Computed values

Task: estimate the PBEsol+D3(BJ) result for MgCd4Se4S (P1).
Answer: electron effective mass 0.11 electron masses

Q: What does r2SCAN give for InAl6P6As (R3m)?
A: The electron effective mass is 0.33 electron masses.

Task: estimate the TM result for CsKCd2SPo2 (Cm).
Answer: electron effective mass 0.15 electron masses

Task: estimate the LDA result for Sb2Se2BrCl (Cm).
Answer: electron effective mass 0.38 electron masses

Task: estimate the r2SCAN+rVV10 result for YSbO2S (P3m1).
Answer: electron effective mass 0.54 electron masses

Q: What does PBEsol give for Ba3Sr3AsP2Br3 (Cm) (remark: doubtful)?
A: The electron effective mass is 0.45 electron masses.

Q: What does PBEsol give for Al5P3As2 (Cm) (remark: doubtful)?
A: The electron effective mass is 0.31 electron masses.

Q: What does HSEsol+SOC give for TlInSe2O6F2 (Pm)?
A: The electron effective mass is 0.61 electron masses.

Q: What does PBEsol give for Ba3OS2 (P-3m1)?
A: The electron effective mass is 0.43 electron masses.

Q: What does LDA give for Zn5S2SeTe2 (Cm)?
A: The electron effective mass is 0.10 electron masses.

Task: estimate the TM result for GaSbO4 (F-43m).
Answer: electron effective mass 0.30 electron masses

Q: What does r2SCAN give for CaMnSe2O8 (C2/m)?
A: The electron effective mass is 0.53 electron masses.

Q: What does PBEsol+SOC give for Sr2Sn (Fm-3m)?
A: The electron effective mass is 0.48 electron masses.

Q: What does r2SCAN give for Ga2Al3N5 (R3m)?
A: The electron effective mass is 0.25 electron masses.

Task: estimate the WC result for Ga5P3As2 (Imm2) (remark: doubtful).
Answer: electron effective mass 0.08 electron masses

Task: estimate the r2SCAN result for CdHgZnTe3 (Cm).
Answer: electron effective mass 0.06 electron masses

Task: estimate the r2SCAN result for Rb2NaInF6 (I4/m) (remark: doubtful).
Answer: electron effective mass 0.57 electron masses

Task: estimate the AM05 result for RbLi2BiBr6 (R-3).
Answer: electron effective mass 0.82 electron masses

Task: estimate the r2SCAN+D3(BJ) result for Ga3AlAsSb3 (Cm) (remark: doubtful).
Answer: electron effective mass 0.15 electron masses

Q: What does HSE06 give for Ca4PCl5 (C2/m) (remark: doubtful)?
A: The electron effective mass is 0.56 electron masses.

Task: estimate the rMGGAC result for Li3TaS4 (P-43m) (remark: doubtful).
Answer: electron effective mass 1.96 electron masses

Task: estimate the LDA result for BaSrAuBi (F-43m).
Answer: electron effective mass 0.10 electron masses

Task: estimate the BLYP result for BaPb2S3 (Immm) (remark: doubtful).
Answer: electron effective mass 0.29 electron masses

Task: estimate the optB88-vdW result for CaAl4As4Se (R3m).
Answer: electron effective mass 0.13 electron masses

Q: What does r2SCAN give for KRb2Cu3AsP (R3m)?
A: The electron effective mass is 0.48 electron masses.

Task: estimate the PBEsol result for LuNbO4 (F-43m).
Answer: electron effective mass 1.07 electron masses

Q: What does WC give for BeZnTe2 (I-42d)?
A: The electron effective mass is 0.34 electron masses.

Task: estimate the r2SCAN result for YSbO4 (Cmmm).
Answer: electron effective mass 0.34 electron masses

Task: estimate the r2SCAN result for Mg3Sc2O6 (R3m).
Answer: electron effective mass 0.79 electron masses

Task: estimate the PBEsol result for Li4CuNI2 (Immm).
Answer: electron effective mass 0.40 electron masses

Task: estimate the r2SCAN result for Cu2Al2SO3 (Pm).
Answer: electron effective mass 0.54 electron masses

Q: What does r2SCAN+rVV10 give for Hf3S4Se2 (P31m)?
A: The electron effective mass is 0.57 electron masses.